Computed values

formula & symmetry & case & theory & result \\
\hline
Sr$_3$Mg$_2$Cu$_2$P$_4$ & P$\bar{3}$m1 & T = 600 K & r²SCAN & lattice thermal conductivity within one 100 nm grain (a) 2.0 W/(m K); lattice thermal conductivity within one 100 nm grain (b) 2.0 W/(m K); lattice thermal conductivity within one 100 nm grain (c) 1.2 W/(m K) \\
YZnInSe$_3$ & Cmcm & holes & HSE06+SOC & Seebeck coefficient at 300 K (doping 1e+18 per cm³) 497 μV/K; Seebeck coefficient at 300 K (doping 1e+19 per cm³) 300 μV/K; Seebeck coefficient at 300 K (doping 1e+20 per cm³) 122 μV/K; Seebeck coefficient at 300 K (doping 1e+21 per cm³) 20 μV/K \\
CoFeF$_4$ & P2$_1$/c & - & r2SCAN+U & isochoric specific heat at 298 K 0.673 J/(g K) \\
BaCuTeF & P4/nmm & - & HSE06+SOC & undoped conductivity over relaxation time (900 K) 0.00012 ×10¹⁸ per Ω m s \\